Calculated properties

According to r²SCAN+rVV10, BF3 adsorbed on bare MgO(100) (coverage 0.71 per nm², intact) has a total Bader charge summed over the adsorbate atoms, net of nuclear charge of -0.14 e and an adsorption-induced change in vacuum level, ΔE_vac of 0.71 eV.
At the r²SCAN+rVV10 level, BCl3 on Si0.5Ge0.5(100) where every dimer has OH on its Si atom and H on its Ge atom, these alternating sides along the row (adsorbed as the whole molecule, 0.82 per square nanometre) (remark: one random arrangement of the alloy) shows a total Bader charge summed over the adsorbate atoms, net of nuclear charge of -0.04 e and an adsorption-induced change in vacuum level, ΔE_vac of 0.65 eV.